Computed values

We ran r2SCAN+rVV10+SOC on rhombohedral Si₅Ge₃Sn₂ (R3m) (at 2 GPa) and found that its electronic DOS in a window of about ±0.2 eV centered on the Fermi energy is 0.061 states/eV per atom.
When cubic MgCu₂Cd (Fm3̄m) is calculated with PBEsol, the electronic DOS in a window of about ±0.2 eV centered on the Fermi energy is 0.269 states/eV per atom, the Fermi velocity averaged over the Fermi surface is 12.54 10⁵ m/s, the Voigt–Reuss–Hill shear modulus is 34.06 GPa, the Hill-averaged Young's modulus is 91.16 GPa, the elastic constant C11 is 107.0 GPa and the elastic constant C12 is 87.52 GPa.
When Ba2Zn4Bi3P (C222) (+3% biaxial strain in the (001) plane, other dimensions held) is calculated with SOGGA (remark: doubtful), the electronic DOS in a window of about ±0.2 eV centered on the Fermi energy is 0.247 states/eV per atom and the strain-induced change in total energy is 16.05 meV atom⁻¹.
We ran SCAN on trigonal barium disilicide (P3̄m1) and found that its electronic DOS in a window of about ±0.2 eV centered on the Fermi energy is 0.275 states/eV per atom and its Fermi velocity averaged over the Fermi surface is 5.741 10⁵ m/s.
When trigonal Sc₂ZrN₃ (P3̄m1) is calculated with r2SCAN+SOC, the electronic DOS in a window of about ±0.2 eV centered on the Fermi energy is 0.167 states/eV per atom.
When trigonal B₃N₂As (P3m1) (at 6 GPa) is calculated with HISS, the electronic DOS in a window of about ±0.2 eV centered on the Fermi energy is 0.043 states/eV per atom.
When orthorhombic TiW₂ (Cmme) is calculated with HSE06, the electronic DOS in a window of about ±0.2 eV centered on the Fermi energy is 0.746 states/eV per atom.
We ran rev-vdW-DF2 on orthorhombic WTaNbMo₃ (Cmm2) and found that its electronic DOS in a window of about ±0.2 eV centered on the Fermi energy is 0.536 states/eV per atom.